Calculated properties

detailed balance with unit sticking on rev-vdW-DF2 predicts that SiFI3 adsorbed on Si-terminated tetragonal WSi2(112) (remark: this method missed its lab check on binding energies) has a common logarithm of the desorption rate coefficient k_des in s⁻¹ at 200 °C of 9.8, a common logarithm of the desorption rate coefficient k_des in s⁻¹ at 300 °C of 11.0 and a common logarithm of the desorption rate coefficient k_des in s⁻¹ at 400 °C of 11.8. a collision-limit estimate on ωB97M(2)//PBE0-D3(BJ) gives the gas-phase reaction Rh(iPr-amd)(cod) → Rh(cod) + iPr-amd (cod: 1,5-cyclooctadiene, iPr-amd: N,N'-diisopropylacetamidinato) (remark: not checked against measurements) a maximum possible log10 k∞ at 200 °C, k∞ in s⁻¹ of -23.9, a maximum possible log10 k∞ at 300 °C, k∞ in s⁻¹ of -15.9 and a maximum possible log10 k∞ at 400 °C, k∞ in s⁻¹ of -10.3.